| Compound | Symmetry | System | Functional | Remark | Result | observed |
|---|---|---|---|---|---|---|
| In2GaYN4 | Pm | +1% uniaxial strain along [001] | r²SCAN | - | mean electron effective mass 0.14 electron masses | - |
| PtCo₂Al₆ | #123 | 6 GPa | GGA-PBE | - | volume 15.2 Å³ per atom | - |
| Ag₃CuNi₂Sn₂ | #6 | - | GGA-PBEsol | - | density of states within about 0.2 eV of the Fermi level 0.445 states/eV per atom | - |
| In₃AlP₄ | #38 | +1% uniaxial deformation along [010] | GGA-PBE | - | longest distance from Al to its first shell of neighbours 2.457 Å; mean transverse strain -0.267 % | - |
| BaLaTi₂O₆ | #225 | in the BaLaFe₂O₆ lattice | r²SCAN | - | density of states within about 0.2 eV of the Fermi level 0.254 states/eV per atom | - |
| B2 MnAu | Pm-3m | +3% biaxial strain in the (111) plane, other dimensions held | GGA-PBE | - | density of states within about 0.4 eV of the Fermi level 0.588 states/eV per atom; largest spin moment on one atom 3.889 μB; energy relative to the unstrained cell 23.39 meV/atom; mean in-plane stress, positive in tension 6.990 GPa | unstrained MnAu (CsCl type, tetragonally distorted at room temperature, P4/mmm): ordered moment = 4.6 μB (for Mn, extrapolated to 0 K) |
| Mg3CdGe4O8 | Pm | - | GGA-PBE | - | hole mass (harmonic mean over directions) 1.879 m_e | - |
| Bi₂S₃ | - | isolated sheet | GGA-PBEsol | - | mean distance to the nearest neighbour 2.765 Å; height between the outermost atoms 6.594 Å; lattice constant a 3.987 Å; mean distance from the S site to its first shell of neighbours 2.836 Å | - |
| fcc Ag | - | - | GGA-PBE | - | density of states within about 0.2 eV of the Fermi level 0.274 states/eV per atom; mean Fermi velocity 13.95 10⁵ m/s; shear modulus (Hill average) 27.52 GPa; Young's modulus (Hill average) 74.97 GPa; elastic constant C11 110.6 GPa; elastic constant C12 80.89 GPa | shear modulus = 30.3 GPa (293 K, isotropic aggregate), Young's modulus = 80 GPa (fcc), C11 = 120 GPa (fcc, single crystal, 298 K), C12 = 92 GPa (cubic, single crystal, 298 K, adiabatic) |
| Fe5Ni2 | C2/m | -1.2% biaxial strain in the (001) plane | GGA-PBE | - | density of states within about 0.2 eV of the Fermi level 1.038 states/eV per atom; spin polarisation near the Fermi level -39.78 %; largest spin moment on one atom 2.633 μB; mean in-plane stress, positive in tension -4.397 GPa | - |
| SbGaSe₂Te | #12 | +3% biaxial strain in (100), no Poisson relaxation | LDA | doubtful | density of states within about 0.2 eV of the Fermi level 0.290 states/eV per atom | - |
| InNbS₄ | #187 | +3% uniaxial deformation along [112̄0] | optB86b-vdW | - | theoretical band gap 0.00 eV | - |
| CuPd₅P₂As₂ | #42 | +2.4% biaxial strain in (010), no Poisson relaxation | GGA-PBEsol | - | mean distance to the nearest neighbour 2.412 Å; shortest distance from Cu to its first shell of neighbours 2.392 Å; longest distance from Cu to its first shell of neighbours 2.920 Å | - |
| V₂In₃MnO₉ | #40 | - | r²SCAN | - | net magnetic moment 0.00 μB per atom | - |
| CdZn₃O₄ | #8 | +3.6% biaxial strain in (001), no Poisson relaxation | GGA-PBEsol | - | mean distance to the nearest neighbour 2.037 Å; shortest distance from Zn to its first shell of neighbours 1.988 Å; longest distance from Zn to its first shell of neighbours 2.079 Å | - |
| Ti₂SSe₂Te | #156 | - | rev-vdW-DF2 | - | density of states within about 0.2 eV of the Fermi level 0.557 states/eV per atom | - |
| FeCoP | #38 | - | MACE-MPA-0 (machine-learned potential) | without LO-TO splitting | highest zone-center phonon frequency 402 cm⁻¹ | - |
| TiAs | Fm-3m | - | GGA-PBE | - | volume 17.5 Å³ per atom | - |
| RbFeTe2 | C2/c | +1.5% biaxial strain in the (100) plane | GGA-PBE | - | net magnetic moment 0.00 μB per atom | - |
| spinel FeCr2S4 | Fd-3m | -1.5% biaxial strain in the (001) plane, other dimensions held | PET-OMat-S (machine-learned potential) | not the ground state | energy relative to the unstrained cell 3.972 meV/atom; mean in-plane stress, positive in tension -2.286 GPa | - |
| TaNbS₅ | #6 | - | r²SCAN | - | density of states within about 0.2 eV of the Fermi level 0.539 states/eV per atom | - |
| NbSnSi₄Ge₆ | #21 | - | r²SCAN | doubtful: it includes the strain energy of another functional's geometry | formation energy 0.23 eV per atom | - |
| Na₄RuIrO₆ | #5 | - | GGA-PBE | - | net magnetic moment 0.25 μB per atom | - |
| Ga₂SiTe | #156 | (0001)-plane biaxial strain: -1% | PBE+D3(BJ) | - | strain normal to the (0001) plane 0.339 % | - |